formula & space group & system & theory & remark & calculated band gap [eV] \\
\hline
Ba$_3$ZrTi$_2$O$_9$ & Pmm2 & sheared by +3.38% between the [100] and [010] axes & DFT-r2SCAN & doubtful: the cell may not be fully relaxed & 2.55 \\